MgSn2O5 (space group Cmcm) / hybrid DFT (HSE06) / calculated least direct gap 3.76 eV
ErGaO₃ (space group No. 185), (112̄0) surface plane / DFT (r2SCAN) (remark: 4f levels left out) / ionization potential 6.2 eV
wurtz-stannite Cu₂MnSiS₄ / DFT (r2SCAN) / bulk modulus 81 GPa
AgNiF₅ (space group No. 15) / r2SCAN+U / shear modulus 20 GPa / Young's modulus 53 GPa
Cs₃Rb(O₂)₄ (space group No. 121) / DFT (r2SCAN) / bulk modulus 16 GPa
Ca4Mg3H14 (space group P-62m) / r2SCAN with independent particles and HSE06's gap, at 589 nm / birefringence at 589 nm, if that lies below the direct gap 0.064 / refractive index at 589 nm, if that lies below the direct gap 2.01
Cu3NbTe2S2 (space group Cmm2) / r2SCAN+rVV10 / volume 23 Å³ per atom
ilmenite-type TiSnO₃ (space group No. 148) / derived from AMSET without the carriers' screening of phonons (r2SCAN's bands fitted to HSE06's, with spin-orbit coupling), and from the phonons' Boltzmann equation (r2SCAN+rVV10) / peak figure of merit with holes at 900 K for the lattice scaled from 300 K 0.076
PtSnO₄ (space group No. 65) / hybrid DFT (HSE06) / net magnetic moment 0.0 μB per atom
Ti₄Ir₃ (space group No. 139) / DFT (r2SCAN) / shear modulus 85 GPa / Young's modulus 225 GPa
MgFeGeO₄ (space group No. 62) / harmonic phonons in HSE06 (with PBEsol+U's Born charges) / highest phonon at Γ without the LO shift by HSE06 806 cm⁻¹ / lowest optical phonon at Γ (negative if imaginary) by HSE06 8 cm⁻¹ / lowest phonon among the waves that double the cell (negative if imaginary) by HSE06 -7 cm⁻¹ / top of the phonon spectrum by HSE06 849 cm⁻¹
K₆SrCl₈ (space group No. 225) / hybrid DFT (HSE06) / calculated least direct gap 6.51 eV / calculated band gap with spin-orbit coupling 6.47 eV / density 1.96 g/cm³ / energy above competing phases 2 meV/atom
GaAlAsP (space group No. 160) / HSE06+D3 / formation energy -0.5 eV per atom
Y₃Ga₅O₁₂ garnet / hybrid DFT (HSE06) / formation energy -2.7 eV per atom
Ti₃Nb₂Ge₃ (space group No. 193) / DFT (r2SCAN) / bulk modulus 149 GPa
SbAsTeSe₂ (space group No. 160) / hybrid DFT (HSE06) / calculated band gap 0.5 eV